* hexagonal GdCuSn (space group No. 186): DFT-r2SCAN Sn 5s electron count per atom (filled states) 1.4, EF-referenced center of mass of the occupied Sn 5s partial DOS -7.85 eV, Sn 5p electron count per atom (filled states) 3.2, EF-referenced center of mass of the occupied Sn 5p partial DOS -2.51 eV
* tetragonal Ca5Ir2Bi (space group No. 140): DFT-r2SCAN color coordinate L* 66, a* 4, CIELAB b* -6, C* (CIELAB color) 7
* orthorhombic MgPdIn2 (space group No. 63): DFT-r2SCAN volume 20 Å3/atom
* HfS3 (space group Cmcm): r2SCAN+rVV10 cohesive energy including spin-orbit coupling 5.26 eV/atom